Computed values

[DFT-PBEsol] Li₂NbO₆Ta [Fm3̄m, cubic] (remark: doubtful): hole effective mass (harmonic mean over directions) = 1.628 m_e